Simulation summary

| Formula | Case | Functional | Remark | ¹H isotropic hyperfine parameter a [MHz] | ¹H hyperfine coupling tensor principal component (smallest in magnitude) [MHz] | ¹H hyperfine interaction along the principal axis of second-strongest coupling [MHz] | ¹H HFCC (largest-magnitude principal component) [MHz] |
|---|---|---|---|---|---|---|---|
| InGaZnO4 in the amorphous phase | H atom (neighbours Ga at 2.09 Å (which has 3 O); nearest O at 2.67 and 2.75 Å; H at 0.774 Å) at an O vacancy holding two H (charge +1; as H2; the missing O was bonded to 2 In and 1 Ga; nearest metals In at 2.1 Å, Ga at 2.3 Å, In at 3.0 Å, Ga at 3.7 Å and Ga at 3.8 Å) | HSE06 on r2SCAN geometries | not checked against measurements; a learned potential made the glass; it may ionize in a larger cell; this form is never the stable one in HSE06 | -13.5 | 7.5 | -24.0 | -24.1 |
| In-Ga-O in the amorphous phase (In:Ga at. ratio 1:2) | H atom (neighbours Ga at 1.67 Å (which has 4 O), In at 2.04 Å (5 O); nearest O at 2.48 and 2.49 Å) at an O vacancy holding one H (charge 0; as H on metal; the missing O was bonded to 3 In and 1 Ga; nearest metals Ga at 1.8 Å, In at 2.2 Å, In at 2.4 Å, In at 2.8 Å and Ga at 3.0 Å) | LAK on r2SCAN geometries | not checked against measurements; a learned potential made the glass; this form is never the stable one in HSE06 | 23.5 | 21.2 | 21.7 | 27.5 |